DFT results

| compound | symmetry | system | theory | remark | quadrupolar coupling constant χ of oxygen-17 [MHz] | spin density integrated over the atom's Voronoi cell [electrons] |
|---|---|---|---|---|---|---|
| argutite (GeO2) | - | complex formed by a N-for-O substitution and a N-for-O substitution (NO–NO), charge +1, spin 1/2, about C1 symmetry, nucleus: O with 3 Ge at 1.87 to 1.92 Å, 2.46 Å from the atom with the most spin | r²SCAN on HSE06 geometries | this charge is never the stable one | 6.88 | 0.067 |
| MgO | Fm-3m | Au on Mg's site, charge +1, spin 1, about Oh symmetry, nucleus: O with 5 Mg at 2.09 to 2.14 Å and 1 Au at 2.17 Å, 2.17 Å from the atom with the most spin, mean of 6 alike | r²SCAN on HSE06 geometries | - | -4.85 | 0.170 |
| m-HfO2 | - | complex formed by a Zr-for-Hf substitution and a N interstitial (Zr_Hf–N_i), charge +2, spin 1/2, about C1 symmetry, nucleus: O with 3 Hf at 2.08 to 2.26 Å and 1 Zr at 2.20 Å, 2.42 Å from the atom with the most spin | r²SCAN on HSE06 geometries | - | -1.12 | 0.021 |
| α-Al2O3 | R-3c, #167 | complex formed by a La-for-Al substitution and an Y-for-Al substitution (LaAl–YAl), charge -1, spin 1/2, about C1 symmetry, nucleus: O with 3 Al at 1.80 to 2.00 Å and 1 La at 2.43 Å, 3.09 Å from the atom with the most spin | r²SCAN on HSE06 geometries | - | 3.64 | 0.061 |
| low quartz (SiO2) | - | complex formed by a Ga-for-Si substitution and a S-for-O substitution (GaSi–SO), charge +2, spin 1/2, about C1 symmetry, nucleus: O with 1 Si at 1.62 Å and 1 Ga at 1.75 Å, 2.78 Å from the atom with the most spin | r²SCAN on HSE06 geometries | - | -5.73 | 0.048 |
| monoclinic ZrO2 | - | complex formed by a Cl-for-O substitution and a H interstitial (Cl_O–H_i), charge +1, spin 1/2, on the O site with 3 Zr at a mean 2.09 Å, about C1 symmetry, nucleus: O with 1 H at 0.97 Å and 3 Zr at 2.21 to 2.27 Å, 2.27 Å from the atom with the most spin | r²SCAN on HSE06 geometries | this charge is never the stable one | -5.74 | 0.022 |